Simulation summary

## theta-Al2O3 (C2/m), Ga on Al's site next to a vacancy of O, charge -1, spin 1/2, on the Al site with 4 O at a mean 1.77 Å and the O site with 3 Al at a mean 1.79 Å, about C1 symmetry, nucleus: Al with 5 O at 1.89 to 2.05 Å, with the most spin
HSE results
remark: the isotropic part lacks core polarization
principal ²⁷Al hyperfine value (smallest in size): 632 MHz
principal ²⁷Al hyperfine value (middle in size): 633 MHz
principal ²⁷Al hyperfine value (largest in size): 699 MHz

## Ti5Si3 (P6_3/mcm), N interstitial defect neighboring a Ti vacancy defect, V_Ti at Wyckoff 4d
PBEsol + defect scattering theory results
remark: not checked against measurements; only the initial slope, as a whole at.% may add far less; only metastable, as the same atoms are lower as a pair
residual resistivity in the dilute limit (averaged over directions): 107 μΩ cm per at.%

## (0001) surface of β-Si3N4 terminated by NH2 (6.0 nm⁻²) and NH (6.0 nm⁻²), etch step (*N)2SiF2 + HCl(g) + NH3(g) → (*N)SiClF2 + *NH + NH3(g) (HCl breaking the Si-N back bond, with NH3 as the proton's relay; once the site has reacted with 1 HF; the site also has a dative bond to *NH2), 1.50 nm² slab model
HSE06-D3(BJ)//r²SCAN+rVV10 with a ωB97M-V cluster correction results
remark: r2SCAN+rVV10 missed its lab check on barriers; a higher saddle may lie on the way; other bonds change too; the saddle covers only a later part of the step; the saddle covers only part of the step
reverse barrier (from an intermediate): 1.97 eV

## Be-doped AlP (F-43m, 3.8×10²⁰ cm⁻³, 1.56% of Al sites substituted), neutral dopants in a periodic supercell, undoped r2SCAN lattice parameters
r²SCAN results
remark: not checked against measurements
mean linear lattice strain if the cell were freed: -0.125 %
linear lattice strain per dopant density: -3.28 Å³
calculated change in the band gap from the dopants' lattice strain alone: -0.007 eV

## (110) surface of diamond covered with hydrogen except at the reaction site, reaction B(CH3)3(g) → B(CH3)2* + CH3* (dissociative adsorption) at two bonded surface atoms (bare C and bare C), lateral cell area of 1.07 nm²
transition-state theory on HSE06-D3(BJ)//r²SCAN+rVV10 results
remark: r2SCAN+rVV10 missed its lab check on barriers; a higher saddle may lie on the way
log10 of the rate constant of crossing the barrier in s⁻¹ (from the adsorbed state, 700 °C): 5.9
log10 of the rate constant of crossing the barrier in s⁻¹ (from the adsorbed state, 900 °C): 7.0
log10 of the rate constant of crossing the barrier in s⁻¹ (from the adsorbed state, 1100 °C): 7.8

## wurtzite GaN (P63mc), Be on Ga's site next to Ge on Ga's site, charge 0
r²SCAN results
Bader charge of N (one atom 1.1 Å from the defect's centre): -1.69 e
Bader charge of N (one atom 2.0 Å from the defect's centre): -1.74 e
Bader charge of N (mean over 2 atoms 2.5 Å from the defect's centre): -1.61 e
Bader charge of Ga (mean over 2 atoms 2.7 Å from the defect's centre): 1.61 e
Bader charge of N (mean over 2 atoms 2.9 Å from the defect's centre): -1.74 e
Bader charge of N (one atom 3.3 Å from the defect's centre): -1.61 e

## α-quartz SiO2, Ge atom occupying a Si lattice site neighboring a Cu interstitial defect, charge +2, spin 1/2, about C1 symmetry, nucleus: O with 2 Si at 1.68 to 1.69 Å and 1 Cu at 1.90 Å, 1.9 Å from the atom with the most spin
r²SCAN on HSE06 geometries results
remark: in a test radical the isotropic part was over 25% off the all-electron value
isotropic ¹⁷O hyperfine coupling a: -30.8 MHz
axial ¹⁷O hyperfine coupling b (A∥ = a + 2b): -12.2 MHz

## the reaction H2O* + O* → 2 OH* on Al/Rh-terminated RhAl(110) precovered with 8.9 O per nm², 1.01 nm² cell
r²SCAN+rVV10//rev-vdW-DF2 results
remark: the same calculation in rev-vdW-DF2 missed its lab check on clean surfaces' barriers; the surface itself rearranges; the layer rearranges into a higher form than its reference, and a lower one may exist; may include a further rebuilding of the surface
activation barrier from the separately adsorbed reactants: 0.46 eV
reverse activation barrier from the separately adsorbed products: 1.29 eV
energy of the transition state less that on the clean surface, both relative to the gas: -0.42 eV

## AsH3 on bare hex-La2O3(0001), undissociated, 0.83 molecules/nm²
HSE06-D3//r²SCAN+rVV10 results
remark: not checked against measurements
adsorption energy (negative if bound): -0.51 eV

## one Sr adatom on free-standing monolayer 1H-MoS2 with a 21.8° pentagon-heptagon tilt boundary containing S-S bonds
HSE06+rVV10 on r²SCAN+rVV10 geometries results
remark: the same calculation in r2SCAN+rVV10 missed its lab check
binding energy (at its deepest site, against the free atom, positive if bound): 4.30 eV
energy relative to the free atom (at the transition state for passing through): 0.14 eV
energy relative to an adatom on the pristine sheet (at its deepest site): -2.72 eV
energy relative to an adatom on the pristine sheet (at the transition state for passing through): 1.72 eV

## bare Co(0001) surface, reaction AlCl3 → AlCl2* + Cl* (dissociative adsorption), lateral cell area of 0.84 nm²
r²SCAN+rVV10 results
remark: the saddle covers only a later part of the step; the saddle may be that of another motion
Bader charge of the reacting Al atom at the transition state: 1.99 e
Bader charge of the reacting Cl atom at the transition state: -0.57 e

## amorphous InZnO_x (In/Zn = 5/1), H atom (neighbours Zn at 1.62 Å (which has 3 O), In at 1.90 Å (5 O); nearest O at 2.72 and 2.77 Å) at an O vacancy holding one H (charge +1; as H on metal; the missing O was bonded to 2 In and 1 Zn; nearest metals Zn at 1.9 Å, In at 2.2 Å, In at 2.6 Å, Zn at 2.7 Å and In at 3.3 Å)
HSE06 on r²SCAN geometries results
remark: such values missed their lab check, which had only other elements; a learned potential made the glass; includes a lasting rearrangement of the glass
quadrupole coupling C_Q of ²H: 0.069 MHz
field-gradient asymmetry η: 0.37

## gas-phase dissociative electron attachment e⁻ + Fe(chd)(CO)3 → Fe(chd)(CO)2⁻ + CO, chd: 1,3-cyclohexadiene
ωB97M-V//ωB97X-D3(BJ) results
remark: not checked against measurements; the double hybrid and the other functionals disagree
thermochemical threshold energy at 0 K: 0.23 eV

## product complex of the vapor-phase ligand redistribution RhCl(CO)2 + Ga(CH3)3 → Rh(CH3)(CO)2 + Ga(CH3)2Cl, spin multiplicity 1
ωB97M-V//ωB97X-D3(BJ) results
remark: not checked against measurements
enthalpy at 298 K relative to the separated reactants: -144.2 kJ/mol

## WSi2 (I4/mmm), Zr atom occupying a W lattice site
PBEsol on r²SCAN geometries results
remark: not checked against measurements; may not be converged with the cell's size
solution energy (against bulk Zr and bulk W): 0.32 eV

## bare AlN(10-10), ordered monolayer of the carboxylic acid C12H25NO2 (R-COOH → RCOO* + H*, R = 11-aminoundecyl, H* on a surface anion), 3.24 molecules per nm², 1 per cell
optB88-vdW on rev-vdW-DF2 geometries results
remark: this kind of calculation missed its lab check; such changes were mostly too negative
change in work function on coating (the step in the vacuum level, with no band bending): -2.24 eV